First-principles data

r2SCAN predicts that NbV in Pm-3m (remark: doubtful: it includes the strain energy of another functional's geometry) has a mixing enthalpy (reference states: V and Nb, both in space group Im-3m) of 58.76 meV atom⁻¹.

PBEsol predicts that cubic Ca2Pb in Fm-3m, #225 has an E_form of -0.55 eV atom⁻¹. When Ca2Pb (Pnma) is measured, the formation enthalpy is -215.48 kJ/mol (298 K).

PBEsol gives chalcopyrite LiInTe2 in I-42d, #122 a c44 of 14.91 GPa, a highest phonon frequency at q = 0 for the cell used in the calculation of 328.5 1/cm, a Poisson's ratio (Voigt–Reuss–Hill average) of 0.325, a longitudinal sound velocity v_l (polycrystalline) of 2.873 km/s, a S-wave velocity of the polycrystalline material of 1.463 km/s and a Debye temperature from elastic constants of 153.1 K.

PBE+D3 gives AlAs (-1% uniaxial strain along [001]) (remark: doubtful) a hole effective mass m_h* harmonically averaged over directions of 0.237 m0, a strain energy E_s of 0.501 meV atom⁻¹ and a uniaxial tensile stress (negative in compression) of -0.688 GPa.